Computed values

| Crystal | Symmetry | Case | Theory | Remark | Result | observed |
|---|---|---|---|---|---|---|
| CdHg4S5 | I-4 | - | vdW-DF2 | - | elastic constant C44 18.56 GPa; Poisson's ratio from the Hill-averaged bulk and shear moduli 0.368; polycrystalline P-wave velocity 3.066 km s⁻¹; aggregate shear-wave velocity VS 1.402 km s⁻¹; elastic-constant Debye temperature TD 152.4 K | - |
| lithium hexafluoroplumbate(IV) | R3 | - | PET-MAD-S 1.6 (machine-learned potential) | - | elastic constant C44 19.01 GPa; Poisson's ratio from the Hill-averaged bulk and shear moduli 0.243; polycrystalline P-wave velocity 3.437 km s⁻¹; aggregate shear-wave velocity VS 2.003 km s⁻¹; elastic-constant Debye temperature TD 285.9 K | - |
| Ba4Pd4Li3CdZn4 | R3m | - | PET-OMat-S (machine-learned potential) | - | elastic constant C44 8.62 GPa; Poisson's ratio from the Hill-averaged bulk and shear moduli 0.344; polycrystalline P-wave velocity 3.033 km s⁻¹; aggregate shear-wave velocity VS 1.480 km s⁻¹; elastic-constant Debye temperature TD 167.6 K | - |
| C4H12Br2CuN20 | P4nc | same cell size and shape as C4H12Cl2CuN20 | r2SCAN+D3(BJ) | - | elastic constant C44 10.80 GPa; maximum local spin moment 0.690 Bohr magnetons; Poisson's ratio from the Hill-averaged bulk and shear moduli 0.327; polycrystalline P-wave velocity 4.301 km s⁻¹; aggregate shear-wave velocity VS 2.183 km s⁻¹; elastic-constant Debye temperature TD 338.8 K | - |
| KCuF6 | R-3 | - | HSE06 | - | elastic constant C44 5.73 GPa; polycrystalline P-wave velocity 2.582 km s⁻¹; aggregate shear-wave velocity VS 1.336 km s⁻¹; elastic-constant Debye temperature TD 181.3 K | - |
| La6Cu2ZnAg3 | I4mm | - | SevenNet-l3i5 (machine-learned potential) | - | elastic constant C44 17.28 GPa; Poisson's ratio from the Hill-averaged bulk and shear moduli 0.365; polycrystalline P-wave velocity 3.148 km s⁻¹; aggregate shear-wave velocity VS 1.452 km s⁻¹; elastic-constant Debye temperature TD 163.2 K | - |
| YSc4N5 | I4/m | - | PET-MAD-S 1.6 (machine-learned potential) | - | elastic constant C44 153.8 GPa; Poisson's ratio from the Hill-averaged bulk and shear moduli 0.170; polycrystalline P-wave velocity 9.020 km s⁻¹; aggregate shear-wave velocity VS 5.686 km s⁻¹; elastic-constant Debye temperature TD 814.0 K | - |
| Ni8Al | I4/mmm | - | MACE-MPA-0 (machine-learned potential) | - | elastic constant C44 127.2 GPa; Poisson's ratio from the Hill-averaged bulk and shear moduli 0.311; polycrystalline P-wave velocity 6.026 km s⁻¹; aggregate shear-wave velocity VS 3.154 km s⁻¹; elastic-constant Debye temperature TD 471.1 K | - |
| AuGaSSe | P3m1 | same cell size and shape as InGaSSe | rev-vdW-DF2 | - | elastic constant C44 2.20 GPa | - |
| B4P3As | I-42m | - | PET-OMat-S (machine-learned potential) | - | elastic constant C44 158.7 GPa; Poisson's ratio from the Hill-averaged bulk and shear moduli 0.131; HV (empirical estimate) 21.08 GPa; polycrystalline P-wave velocity 9.592 km s⁻¹; aggregate shear-wave velocity VS 6.252 km s⁻¹; elastic-constant Debye temperature TD 884.8 K | - |
| AuSnCo6In4 | P3m1 | - | MACE-MPA-0 (machine-learned potential) | - | elastic constant C44 15.40 GPa; Poisson's ratio from the Hill-averaged bulk and shear moduli 0.401; polycrystalline P-wave velocity 3.447 km s⁻¹; aggregate shear-wave velocity VS 1.400 km s⁻¹; elastic-constant Debye temperature TD 185.1 K | - |
| HfPtSi | P-62m | same cell size and shape as TiPtSi | PBEsol | - | elastic constant C44 156.9 GPa; Poisson's ratio from the Hill-averaged bulk and shear moduli 0.309; polycrystalline P-wave velocity 5.512 km s⁻¹; aggregate shear-wave velocity VS 2.897 km s⁻¹; elastic-constant Debye temperature TD 394.6 K | - |
| ZrMnPd6 | P4/mmm | - | PET-OMat-S (machine-learned potential) | - | elastic constant C44 90.30 GPa; Poisson's ratio from the Hill-averaged bulk and shear moduli 0.305; polycrystalline P-wave velocity 4.735 km s⁻¹; aggregate shear-wave velocity VS 2.507 km s⁻¹; elastic-constant Debye temperature TD 333.0 K | - |
| Cu2Al | I4/mmm | same cell size and shape as Ni2Al | PBEsol | - | elastic constant C44 154.2 GPa | - |
| Cr2Ni3 | I4/mmm | - | SevenNet-l3i5 (machine-learned potential) | - | elastic constant C44 100.7 GPa; Poisson's ratio from the Hill-averaged bulk and shear moduli 0.344; polycrystalline P-wave velocity 6.362 km s⁻¹; aggregate shear-wave velocity VS 3.102 km s⁻¹; elastic-constant Debye temperature TD 468.0 K | - |
| beryllium monoxide | Fm-3m | - | LDA | - | elastic constant C44 314.5 GPa; Poisson's ratio from the Hill-averaged bulk and shear moduli 0.230 | BeO (P63mc): Poisson's ratio 0.26 (ceramic) |
| InAl3BAs5 | R3m | - | MACE-MPA-0 (machine-learned potential) | - | elastic constant C44 24.42 GPa; Poisson's ratio from the Hill-averaged bulk and shear moduli 0.324; HV (empirical estimate) 4.357 GPa; polycrystalline P-wave velocity 5.116 km s⁻¹; aggregate shear-wave velocity VS 2.609 km s⁻¹; elastic-constant Debye temperature TD 307.1 K | - |
| CsTlZn2P2 | P-3m1 | - | PET-OMat-S (machine-learned potential) | - | elastic constant C44 10.57 GPa; Poisson's ratio from the Hill-averaged bulk and shear moduli 0.281; polycrystalline P-wave velocity 3.354 km s⁻¹; aggregate shear-wave velocity VS 1.850 km s⁻¹; elastic-constant Debye temperature TD 205.3 K | - |
| CsInCdCl6 | P312 | - | PET-OMAD-S (machine-learned potential) | - | elastic constant C44 6.08 GPa; Poisson's ratio from the Hill-averaged bulk and shear moduli 0.336; polycrystalline P-wave velocity 2.716 km s⁻¹; aggregate shear-wave velocity VS 1.349 km s⁻¹; elastic-constant Debye temperature TD 140.6 K | - |
| rock-salt zirconium(IV) carbide | - | - | PBEsol | - | elastic constant C44 156.2 GPa; Poisson's ratio from the Hill-averaged bulk and shear moduli 0.208; polycrystalline P-wave velocity 8.309 km s⁻¹; aggregate shear-wave velocity VS 5.044 km s⁻¹; elastic-constant Debye temperature TD 710.9 K | C44 159.3 GPa (cubic, single crystal, 298 K), Poisson's ratio 0.2 (single crystal, 298 K), longitudinal speed of sound 8.24 km/s (298 K), Debye temperature 649 K (calorimetric, per gram-atom of alloy, low-temperature heat capacity) |
| Sc5NiAg4 | P4/mmm | - | PET-OMat-S (machine-learned potential) | - | elastic constant C44 42.63 GPa; Poisson's ratio from the Hill-averaged bulk and shear moduli 0.343; polycrystalline P-wave velocity 4.479 km s⁻¹; aggregate shear-wave velocity VS 2.192 km s⁻¹; elastic-constant Debye temperature TD 272.9 K | - |
| W8Zn | I4/mmm | - | PET-OMat-S (machine-learned potential) | - | elastic constant C44 109.2 GPa; Poisson's ratio from the Hill-averaged bulk and shear moduli 0.337; polycrystalline P-wave velocity 4.640 km s⁻¹; aggregate shear-wave velocity VS 2.301 km s⁻¹; elastic-constant Debye temperature TD 304.9 K | - |
| Co3PdNi2 | P3m1 | - | MACE-MPA-0 (machine-learned potential) | - | elastic constant C44 89.38 GPa; Poisson's ratio from the Hill-averaged bulk and shear moduli 0.286; polycrystalline P-wave velocity 5.907 km s⁻¹; aggregate shear-wave velocity VS 3.233 km s⁻¹; elastic-constant Debye temperature TD 471.0 K | - |
| HgCd4S2Te3 | R3m | - | PET-OMAD-S (machine-learned potential) | - | elastic constant C44 11.23 GPa; Poisson's ratio from the Hill-averaged bulk and shear moduli 0.364; polycrystalline P-wave velocity 3.257 km s⁻¹; aggregate shear-wave velocity VS 1.508 km s⁻¹; elastic-constant Debye temperature TD 162.2 K | - |
| Li2MgTiS4 | I-4 | - | PET-MAD-S 1.6 (machine-learned potential) | - | elastic constant C44 18.76 GPa; Poisson's ratio from the Hill-averaged bulk and shear moduli 0.352; polycrystalline P-wave velocity 5.249 km s⁻¹; aggregate shear-wave velocity VS 2.511 km s⁻¹; elastic-constant Debye temperature TD 302.5 K | - |
| MgNa2SnSe4 | I-4 | - | PET-MAD-S 1.6 (machine-learned potential) | - | elastic constant C44 13.59 GPa; Poisson's ratio from the Hill-averaged bulk and shear moduli 0.362; polycrystalline P-wave velocity 3.064 km s⁻¹; aggregate shear-wave velocity VS 1.425 km s⁻¹; elastic-constant Debye temperature TD 154.5 K | - |
| KCu4Bi3 | P4/mmm | - | PET-OMat-S (machine-learned potential) | - | elastic constant C44 18.92 GPa; Poisson's ratio from the Hill-averaged bulk and shear moduli 0.360 | - |
| RbBrF2 | R-3m | - | r²SCAN | - | elastic constant C44 -1.41 GPa | - |
| HfIr5Al4 | P4/mmm | - | PET-OMat-S (machine-learned potential) | - | elastic constant C44 92.89 GPa; Poisson's ratio from the Hill-averaged bulk and shear moduli 0.294; polycrystalline P-wave velocity 5.057 km s⁻¹; aggregate shear-wave velocity VS 2.732 km s⁻¹; elastic-constant Debye temperature TD 372.9 K | - |
| Cd2InTaO6 | R3 | - | PET-OMat-S (machine-learned potential) | - | elastic constant C44 60.66 GPa; Poisson's ratio from the Hill-averaged bulk and shear moduli 0.323; polycrystalline P-wave velocity 5.442 km s⁻¹; aggregate shear-wave velocity VS 2.784 km s⁻¹; elastic-constant Debye temperature TD 394.5 K | - |
| GaYN2 | P-3m1 | - | MACE-MPA-0+D3(BJ) (machine-learned potential) | - | elastic constant C44 77.46 GPa; Poisson's ratio from the Hill-averaged bulk and shear moduli 0.299 | - |
| UNiBi2 | P4/nmm | - | PET-OMat-S (machine-learned potential) | not the ground state | elastic constant C44 15.79 GPa; Poisson's ratio from the Hill-averaged bulk and shear moduli 0.345; polycrystalline P-wave velocity 2.839 km s⁻¹; aggregate shear-wave velocity VS 1.381 km s⁻¹; elastic-constant Debye temperature TD 160.7 K | - |